- Mg2Au5 (C2/m): r2SCAN meta-GGA volume 17.3 Å^3/atom